When substitutional Cd on the Al site (next to 7 Al and 5 W) in W2MoAl8 (C2/m) (on 1 of 24 sublattice sites) is calculated with r²SCAN, the D(E) averaged from about 0.4 eV below to about 0.4 eV above EF is 0.225 states/eV per atom.
When a neutral Cr vacancy in Mo4Cr3 (P6/mmm) (28 atoms per supercell) is calculated with PBEsol, the D(E) averaged from about 0.4 eV below to about 0.4 eV above EF is 1.039 states/eV per atom.
We ran r2SCAN-L on a neutral Ni vacancy in BaCa2LaNi (P4/mmm) (30 atoms per supercell) and found that its D(E) averaged from about 0.4 eV below to about 0.4 eV above EF is 1.018 states/eV per atom.
When AgSbSeS2 (Cm) is calculated with PBEsol, the D(E) averaged from about 0.4 eV below to about 0.4 eV above EF is 0.407 states/eV per atom and the formation energy referenced to the C2/m phases of AgSbSe3 and AgSbS3 is 6.586 meV per atom.
We ran mBEEF on NiCu6Zn (P4/mmm) and found that its D(E) averaged from about 0.4 eV below to about 0.4 eV above EF is 0.345 states/eV per atom.
We ran LDA on Sb8Te3 (C2/m) and found that its D(E) averaged from about 0.4 eV below to about 0.4 eV above EF is 0.197 states/eV per atom.
We ran r²SCAN on Ca3Cu8Ga3 (P-1) and found that its D(E) averaged from about 0.4 eV below to about 0.4 eV above EF is 0.391 states/eV per atom.
When TiIrAl3 (Pm-3m) is calculated with r2SCAN+rVV10, the D(E) averaged from about 0.4 eV below to about 0.4 eV above EF is 0.602 states/eV per atom, the spin polarization near the Fermi level is 50.75 % and the largest local magnetic moment (spin contribution) is 1.000 Bohr magnetons.
We ran OFR2 on substitutional Pt on the Ir site in rutile iridium dioxide (on 1 of 8 sublattice sites) and found that its D(E) averaged from about 0.4 eV below to about 0.4 eV above EF is 0.472 states/eV per atom.
When a neutral Zn antisite on the Mg site (next to 8 Mg and 4 Zn) in ordered Mg2.5Zn0.5In (C2/m) (32 atoms per supercell) is calculated with MS-PBEl, the D(E) averaged from about 0.4 eV below to about 0.4 eV above EF is 0.370 states/eV per atom.
When a neutral Ni antisite on the Mg site in MgNi3B (Pm-3m) (35 atoms per supercell) is calculated with HSE06 (remark: doubtful: the average over energy may be far from the value at the Fermi level itself, and can even change the other way), the D(E) averaged from about 0.4 eV below to about 0.4 eV above EF is 0.419 states/eV per atom.
We ran HISS on substitutional W on the Cr site in VCr2AlB4 (Pmmm) (on 1 of 8 sublattice sites) and found that its D(E) averaged from about 0.4 eV below to about 0.4 eV above EF is 0.215 states/eV per atom.
When Mn substituting for Ir in IrCoPt (I4mm) (1 in 18) is calculated with r2SCAN+rVV10, the D(E) averaged from about 0.4 eV below to about 0.4 eV above EF is 0.977 states/eV per atom, the spin polarization near the Fermi level is 1.45 % and the largest local magnetic moment (spin contribution) is 3.790 Bohr magnetons.
We ran r2SCAN+rVV10+SOC on a neutral Ga vacancy in Pd4GaAl3 (R3) (32-atom cell) and found that its D(E) averaged from about 0.4 eV below to about 0.4 eV above EF is 0.340 states/eV per atom.
When a neutral Ti vacancy (3-fold site) in Ti3InN2 (P63/mmc) (48 atoms per supercell) is calculated with r²SCAN, the D(E) averaged from about 0.4 eV below to about 0.4 eV above EF is 0.474 states/eV per atom.
We ran PBEsol on a neutral Sb antisite on the Zr site (11-fold site) in Zr6SiSb2 (P31m) (27 atoms per supercell) (remark: doubtful: the average over energy may be far from the value at the Fermi level itself, and can even change the other way) and found that its D(E) averaged from about 0.4 eV below to about 0.4 eV above EF is 0.598 states/eV per atom.
We ran vdW-DF2 on ScIr2Ga7 (Fmmm) and found that its D(E) averaged from about 0.4 eV below to about 0.4 eV above EF is 0.426 states/eV per atom.
We ran HSE06+D3(BJ) on a neutral interstitial O atom in ruthenium(III) iodide (P63/mcm) (24 atoms per supercell) (remark: doubtful: the cells may differ in a second way, such as a distortion that only some of them made, so their differences needn't come from the stated change) and found that its D(E) averaged from about 0.4 eV below to about 0.4 eV above EF is 0.088 states/eV per atom.
We ran r²SCAN on SrMg8Zn4 (I4/mmm) and found that its D(E) averaged from about 0.4 eV below to about 0.4 eV above EF is 0.376 states/eV per atom.
When Hf3Pd4Si4 (Immm) is calculated with r²SCAN, the D(E) averaged from about 0.4 eV below to about 0.4 eV above EF is 0.301 states/eV per atom.
When a neutral interstitial H atom in NbPt7 (C2/m) (32 atoms per supercell) is calculated with r2SCAN+SOC, the D(E) averaged from about 0.4 eV below to about 0.4 eV above EF is 0.739 states/eV per atom.
When a neutral interstitial H atom in Ta2V3Sn (P63/mmc) (36 atoms per supercell) is calculated with PBEsol, the D(E) averaged from about 0.4 eV below to about 0.4 eV above EF is 1.024 states/eV per atom.
We ran PBEsol on Al substituting for Sn (10-fold site) in Pt2Sn3 (P63/mmc) (4.17% Al) and found that its D(E) averaged from about 0.4 eV below to about 0.4 eV above EF is 0.321 states/eV per atom.
When substitutional Si on the C site in Sc2RuAgC (P4/mmm) (on 1 of 6 sublattice sites) is calculated with r²SCAN, the D(E) averaged from about 0.4 eV below to about 0.4 eV above EF is 0.521 states/eV per atom.
When ordered PtS0.25Se1.5Te0.25 (P1) is calculated with HSE06, the D(E) averaged from about 0.4 eV below to about 0.4 eV above EF is 0.142 states/eV per atom.
We ran PBEsol on substitutional As on the Ti site in MoSi2-type Ti2Pd (on 1 of 18 sublattice sites) and found that its D(E) averaged from about 0.4 eV below to about 0.4 eV above EF is 0.811 states/eV per atom.
We ran HSE06 on a neutral Ru vacancy (site 3 of 7) in Ti3Ta2Nb2Ru7 (Pm) (28 atoms per supercell) and found that its D(E) averaged from about 0.4 eV below to about 0.4 eV above EF is 0.385 states/eV per atom.
We ran r²SCAN on HfCo2BGe (I4mm) and found that its D(E) averaged from about 0.4 eV below to about 0.4 eV above EF is 0.445 states/eV per atom.
When K3ScTa2O9 (P-3m1) is calculated with HSE06, the D(E) averaged from about 0.4 eV below to about 0.4 eV above EF is 0.437 states/eV per atom, the Voigt–Reuss–Hill shear modulus is 87.77 GPa, the E_VRH is 220.4 GPa, the c11 is 261.3 GPa, the c12 is 85.33 GPa and the c13 is 104.2 GPa.
When a neutral Sn vacancy (4-fold site) in Sr2Cu4GaSn3 (P-4m2) (30 atoms per supercell) is calculated with PBEsol, the D(E) averaged from about 0.4 eV below to about 0.4 eV above EF is 0.453 states/eV per atom.
We ran r²SCAN on substitutional H on the N site (site 2 of 3) in Nb4VN5 (P-6m2) (on 1 of 20 sublattice sites) and found that its D(E) averaged from about 0.4 eV below to about 0.4 eV above EF is 0.233 states/eV per atom.
We ran HSE06 on a neutral In antisite on the Y site in YAuIn (P31m) (27 atoms per supercell) and found that its D(E) averaged from about 0.4 eV below to about 0.4 eV above EF is 0.336 states/eV per atom.